Computed values

| crystal | space group | theory | result |
|---|---|---|---|
| Rb2Sn2O3 | Pnma | DFT (r2SCAN) | mass density 4.22 g/cm3; E_hull (compound itself excluded from the hull) 6 meV per atom; cohesive energy of the solid 3.93 eV per atom |
| tetragonal In2TeSe4 | I4/m | r2SCAN+rVV10 | mass density 5.61 g/cm3; E_hull (compound itself excluded from the hull) -2 meV per atom; cohesive energy of the solid 3.15 eV per atom |
| Mo3Ir | Pm-3n | DFT (PBEsol) | mass density 13.23 g/cm3; E_hull (compound itself excluded from the hull) 71 meV per atom; density of states at the Fermi level 1.22 per eV per atom |
| tetragonal Ba5SrTe2O12 | I4_1/a | r2SCAN+rVV10 | mass density 6.33 g/cm3; E_hull (compound itself excluded from the hull) 39 meV per atom; cohesive energy of the solid 5.18 eV per atom |
| HoScB4 | P6/mmm | DFT (r2SCAN) | mass density 6.41 g/cm3; E_hull (compound itself excluded from the hull) 11 meV per atom; density of states at the Fermi level 0.29 per eV per atom |
| monoclinic SnBNSe | P2_1 | r2SCAN+rVV10 | mass density 4.56 g/cm3; E_hull (compound itself excluded from the hull) 44 meV per atom; cohesive energy of the solid 5.22 eV per atom |
| LiCuTe | F-43m | DFT (r2SCAN) | mass density 5.82 g/cm3; E_hull (compound itself excluded from the hull) 16 meV per atom; cohesive energy of the solid 3.20 eV per atom |
| orthorhombic Be4GaO4N | Imm2 | DFT (r2SCAN) | mass density 3.89 g/cm3; E_hull (compound itself excluded from the hull) 179 meV per atom; cohesive energy of the solid 5.75 eV per atom |